DFT results

At the DFT (PBEsol) level, Si3Ge2Sn (space group No. 156) (-0.5% biaxial strain in the (0001) plane) shows an E(ε) − E(0) of 0.662 meV atom⁻¹ and a mean in-plane stress σ∥ (positive = tensile) of -0.854 GPa.
At the PET-OMat-S (machine-learned potential) level, Hf2Zr3NbN6 (space group No. 156) (+3.6% shear strain between [1-100] and [0001]) shows an E(ε) − E(0) of 5.306 meV atom⁻¹ and a stress in shear of 4.023 GPa.
According to GFN1-xTB (tight binding), SnSi2Ge3 (space group No. 44) (-0.5% uniaxial strain along [001]) has an E(ε) − E(0) of 0.122 meV atom⁻¹ and a σ (uniaxial, tension positive) of -0.305 GPa.
According to HSE06 hybrid DFT, CaB6 (space group No. 221) (+2.4% biaxial strain in the (110) plane, other dimensions held) (remark: doubtful: it includes the strain energy of another functional's geometry) has an E(ε) − E(0) of 14.44 meV atom⁻¹.
At the MACE-MPA-0 (machine-learned potential) level, Ru2Co2NiSi10 (space group No. 8) (+3% biaxial strain in the (001) plane, other dimensions held) shows an E(ε) − E(0) of 26.71 meV atom⁻¹ and a mean in-plane stress σ∥ (positive = tensile) of 9.582 GPa.
According to DFT (PBEsol), CdZnSeTe (space group No. 156) (-0.5% biaxial strain in the (0001) plane) has an E(ε) − E(0) of 0.458 meV atom⁻¹ and a mean in-plane stress σ∥ (positive = tensile) of -0.411 GPa.
At the MEAM (force field) level, Co3Cu (space group No. 139) (+1.6% biaxial strain in the (110) plane, other dimensions held) shows an E(ε) − E(0) of 7.324 meV atom⁻¹ and a mean in-plane stress σ∥ (positive = tensile) of 6.104 GPa.
According to DFT (PBE), ordered CdSe0.5Te0.5 (space group No. 160) (+2.4% biaxial strain in the (0001) plane, other dimensions held) has an E(ε) − E(0) of 10.10 meV atom⁻¹ and a mean in-plane stress σ∥ (positive = tensile) of 1.940 GPa.
At the PET-OMat-S (machine-learned potential) level, TaTi3Si4 (space group Pmmm) (+1% biaxial strain in the (100) plane, other dimensions held) shows an E(ε) − E(0) of 2.781 meV atom⁻¹ and a mean in-plane stress σ∥ (positive = tensile) of 2.886 GPa.
According to PET-MAD-S 1.6+D3(BJ) (machine-learned potential), ordered Sc0.5Al0.5N (space group No. 123) (+3% biaxial strain in the (100) plane, other dimensions held) has an E(ε) − E(0) of 29.60 meV atom⁻¹ and a mean in-plane stress σ∥ (positive = tensile) of 15.09 GPa.
According to DFT (PBE), SnGeSi2O8 (space group No. 10) (+2% uniaxial strain along [010]) has an E(ε) − E(0) of 4.277 meV atom⁻¹ and a σ (uniaxial, tension positive) of 7.283 GPa.
At the r2SCAN meta-GGA level, Ca3Pb (space group No. 221) (-2% biaxial strain in the (110) plane) shows an E(ε) − E(0) of 6.659 meV atom⁻¹ and a mean in-plane stress σ∥ (positive = tensile) of -1.645 GPa.
According to PET-MAD-S 1.6 (machine-learned potential), ordered Mg0.25Zn0.75O (space group No. 38) (-3.6% biaxial strain in the (010) plane, other dimensions held) has an E(ε) − E(0) of 33.83 meV atom⁻¹ and a mean in-plane stress σ∥ (positive = tensile) of -13.26 GPa.
At the DFT-LDA level, MoSeTe (space group P-6m2) (-1.5% biaxial strain in the (0001) plane) shows an E(ε) − E(0) of 6.281 meV atom⁻¹ and a mean in-plane stress σ∥ (positive = tensile) of -3.158 GPa.
According to CHGNet 0.3.0 (machine-learned potential), LiBiS2 (space group No. 123) (+1.5% biaxial strain in the (001) plane) has an E(ε) − E(0) of 3.206 meV atom⁻¹ and a mean in-plane stress σ∥ (positive = tensile) of 1.711 GPa.
According to PET-MAD-S 1.6 (machine-learned potential), ordered Zr0.5Ti0.5H (space group No. 6) (-0.75% biaxial strain in the (001) plane) has an E(ε) − E(0) of 0.800 meV atom⁻¹ and a mean in-plane stress σ∥ (positive = tensile) of -1.487 GPa.
At the rev-vdW-DF2 level, an atomically thin sheet of SnGePCl (+1.5% biaxial strain in its plane) shows an E(ε) − E(0) of 2.074 meV atom⁻¹ and a mean in-plane stress (σxx + σyy)/2 (negative in compression) of 0.869 N/m.
According to PET-MAD-S 1.6 (machine-learned potential), Ba3SrNb2O9 (space group No. 164) (-1% uniaxial strain along [0001]) has an E(ε) − E(0) of 0.342 meV atom⁻¹ and a σ (uniaxial, tension positive) of -0.694 GPa.
At the MACE-MPA-0+D3(BJ) (machine-learned potential) level, Mg2GeSiO6 (space group No. 146) (-2.4% biaxial strain in the (0001) plane) shows an E(ε) − E(0) of 16.82 meV atom⁻¹ and a mean in-plane stress σ∥ (positive = tensile) of -12.39 GPa.
According to PET-OMat-S (machine-learned potential), IrCo7 (space group P-6m2) (+3% biaxial strain in the (0001) plane, other dimensions held) has an E(ε) − E(0) of 29.15 meV atom⁻¹ and a mean in-plane stress σ∥ (positive = tensile) of 12.71 GPa.
According to Tersoff (force field), alpha-quartz SiO2 (space group No. 154) (+1.2% biaxial strain in the (0001) plane) has an E(ε) − E(0) of 1.290 meV atom⁻¹ and a mean in-plane stress σ∥ (positive = tensile) of 1.260 GPa.
According to MACE-MPA-0 (machine-learned potential), TlTaO4 (space group No. 36) (+1.6% biaxial strain in the (001) plane) has an E(ε) − E(0) of 5.095 meV atom⁻¹ and a mean in-plane stress σ∥ (positive = tensile) of 3.530 GPa.
At the MEAM (force field) level, MnFe5Ni6 (space group P4/mmm) (-3% biaxial strain in the (001) plane, other dimensions held) shows an E(ε) − E(0) of 29.07 meV atom⁻¹ and a mean in-plane stress σ∥ (positive = tensile) of -14.59 GPa.
At the PET-OMAD-S (machine-learned potential) level, an atomically thin sheet of C (+4.8% uniaxial strain in its plane, at right angles to a shortest lattice vector) shows an E(ε) − E(0) of 58.89 meV atom⁻¹ and a uniaxial stress as force per unit width (positive for tension) of 14.57 N/m.